1. Fe3Sn2 in R-3m, at 4.5 GPa: PBEsol+DMFT largest long-lived d-shell local moment in the paramagnetic state 1.371 μ_B, largest equal-time local magnetic moment of any d shell 2.111 μ_B, effective mass enhancement 3.326
2. FeIr3 in Pm-3m, uniaxial [001] strain of +0.8%: PBEsol+DMFT largest long-lived d-shell local moment in the paramagnetic state 0.851 μ_B, largest equal-time local magnetic moment of any d shell 2.051 μ_B, effective mass enhancement 1.425
3. Nb4CrCN4 in I4mm: PBEsol+DMFT largest long-lived d-shell local moment in the paramagnetic state 2.138 μ_B, largest equal-time local magnetic moment of any d shell 2.668 μ_B
4. B20 manganese monosilicide, uniaxial [001] strain of +0.5%: PBEsol+DMFT largest long-lived d-shell local moment in the paramagnetic state 0.657 μ_B, largest equal-time local magnetic moment of any d shell 1.958 μ_B, effective mass enhancement 1.813
5. zinc-blende cobalt mononitride: PBEsol+DMFT largest long-lived d-shell local moment in the paramagnetic state 0.282 μ_B, largest equal-time local magnetic moment of any d shell 1.641 μ_B, effective mass enhancement 1.455
6. VFe2B4 in Immm: PBEsol+DMFT largest long-lived d-shell local moment in the paramagnetic state 0.804 μ_B, largest equal-time local magnetic moment of any d shell 1.837 μ_B, effective mass enhancement 2.278
7. Ni2W2Si3Ge in P4mm: PBEsol+DMFT largest long-lived d-shell local moment in the paramagnetic state 0.054 μ_B, largest equal-time local magnetic moment of any d shell 0.971 μ_B, effective mass enhancement 1.057
8. W4Fe in I4/m, on the lattice of Cr4Fe: PBEsol+DMFT largest long-lived d-shell local moment in the paramagnetic state 0.626 μ_B, largest equal-time local magnetic moment of any d shell 1.777 μ_B, effective mass enhancement 1.487